Simulation summary

Calculations on Tl-doped GaAs (F-43m, 6.25% of Ga sites substituted, 1.4×10²¹ cm⁻³) (periodic dopants in charge state q = 0, undoped lattice parameters from r2SCAN, w/o SOC) with TASK on r²SCAN geometries (remark: not checked against measurements) yield an energy of the conduction valley at L relative to the band edge (undoped host) of 0.340 eV and a change on doping in the energy of the conduction valley at L relative to the band edge of 0.005 eV.
Calculations on SiGe (F-43m) with Zn replacing 3.12% of the Ge atoms (7.3×10²⁰ cm⁻³) (long-range-ordered alloy, regularly spaced neutral dopants, constrained to the pristine r2SCAN cell, no SO coupling) with HSE06 on r²SCAN geometries (remark: not checked against measurements) yield an energy of the conduction valley at L relative to the band edge (undoped host) of 0.427 eV and a change on doping in the energy of the conduction valley at L relative to the band edge of 0.015 eV.
With TASK on r²SCAN geometries, we obtain for GaSb (F-43m) with Si replacing 1.56% of the Ga atoms (2.7×10²⁰ cm⁻³) (periodic dopant array, charge state q = 0, cell fixed to the undoped r2SCAN+rVV10 lattice, no SOC) (remark: not checked against measurements) an energy of the conduction valley at L relative to the band edge (undoped host) of 0.217 eV, a change on doping in the energy of the conduction valley at L relative to the band edge of 0.036 eV, an energy of the conduction valley at 0.81 of the way from Γ to X relative to the band edge (undoped host) of 0.670 eV and a change on doping in the energy of the conduction valley at 0.81 of the way from Γ to X relative to the band edge of 0.010 eV.
Calculations on SiGe (F-43m) with Pb on 1.56% of the Ge sites (3.7×10²⁰ cm⁻³) (ordered alloy, periodic array of neutral dopants, at the undoped r2SCAN lattice, no spin-orbit coupling) with HSE06 on r²SCAN geometries (remark: not checked against measurements) yield an energy of the conduction valley at L relative to the band edge (undoped host) of 0.427 eV and a change on doping in the energy of the conduction valley at L relative to the band edge of -0.004 eV.
Calculations on Zn-doped SiGe (F-43m, 6.25% of Si sites substituted, 1.5×10²¹ cm⁻³) (long-range-ordered alloy, regularly spaced neutral dopants, constrained to the pristine r2SCAN cell, no SO coupling) with LAK on r²SCAN geometries (remark: not checked against measurements) yield an energy of the conduction valley at L relative to the band edge (undoped host) of 0.451 eV and a change on doping in the energy of the conduction valley at L relative to the band edge of 0.042 eV.
With LAK on r²SCAN geometries, we obtain for GaAs (F-43m) with Ti replacing 3.12% of the Ga atoms (6.9×10²⁰ cm⁻³) (non-SOC calculation, ordered array of charge-neutral dopants, undoped r2SCAN cell parameters, dopant point group -42m) (remark: not checked against measurements; another form is close in energy, and other methods may prefer it) an energy of the conduction valley at L relative to the band edge (undoped host) of 0.269 eV and a change on doping in the energy of the conduction valley at L relative to the band edge of -0.032 eV.
Calculations on AlSb (F-43m) with C replacing 1.56% of the Al atoms (2.7×10²⁰ cm⁻³) (periodic dopant array, charge state q = 0, cell fixed to the undoped r2SCAN+rVV10 lattice, no SOC) with r2SCAN meta-GGA (remark: not checked against measurements) yield an energy of the conduction valley at L relative to the band edge (undoped host) of 0.229 eV, a change on doping in the energy of the conduction valley at L relative to the band edge of 0.000 eV, an energy of the conduction valley at Γ relative to the band edge (undoped host) of 0.626 eV and a change on doping in the energy of the conduction valley at Γ relative to the band edge of 0.009 eV.
Calculations on Si-doped GaP (F-43m, 6.25% of Ga sites substituted, 1.5×10²¹ cm⁻³) (periodic dopants in charge state q = 0, undoped lattice parameters from r2SCAN, w/o SOC) with r2SCAN meta-GGA (remark: not checked against measurements) yield an energy of the conduction valley at L relative to the band edge (undoped host) of 0.186 eV, a change on doping in the energy of the conduction valley at L relative to the band edge of -0.042 eV, an energy of the conduction valley at Γ relative to the band edge (undoped host) of 0.485 eV and a change on doping in the energy of the conduction valley at Γ relative to the band edge of 0.069 eV.
With LAK on r²SCAN geometries, we obtain for O-doped GaSb (F-43m, 6.25% of Sb sites substituted, 1.1×10²¹ cm⁻³) (dopants neutral and periodically arranged, cell fixed at undoped r2SCAN+rVV10, Wyckoff site symmetry 3m, no SOC) (remark: not checked against measurements; another form is close in energy, and other methods may prefer it; its carriers are neither clearly free nor bound) an energy of the conduction valley at L relative to the band edge (undoped host) of 0.132 eV and an energy of the conduction valley at 0.81 of the way from Γ to X relative to the band edge (undoped host) of 0.467 eV.
With TASK on r²SCAN geometries, we obtain for GaSb (F-43m) with S replacing 1.56% of the Sb atoms (2.7×10²⁰ cm⁻³) (periodic dopant array, charge state q = 0, cell fixed to the undoped r2SCAN+rVV10 lattice, no SOC) (remark: not checked against measurements) an energy of the conduction valley at L relative to the band edge (undoped host) of 0.217 eV and an energy of the conduction valley at 0.81 of the way from Γ to X relative to the band edge (undoped host) of 0.670 eV.
Calculations on As-doped ZnTe (F-43m, 6.25% of Te sites substituted, 1.1×10²¹ cm⁻³) (periodic dopant array, charge state q = 0, cell fixed to the undoped r2SCAN+rVV10 lattice, no SOC) with LAK on r²SCAN geometries (remark: not checked against measurements) yield an energy of the conduction valley at L relative to the band edge (undoped host) of 0.256 eV and a change on doping in the energy of the conduction valley at L relative to the band edge of 0.045 eV.
Calculations on Be-doped SiGe (F-43m, 6.25% of Si sites substituted, 1.5×10²¹ cm⁻³) (long-range-ordered alloy, regularly spaced neutral dopants, constrained to the pristine r2SCAN cell, no SO coupling) with LAK on r²SCAN geometries (remark: not checked against measurements) yield an energy of the conduction valley at L relative to the band edge (undoped host) of 0.450 eV and a change on doping in the energy of the conduction valley at L relative to the band edge of 0.032 eV.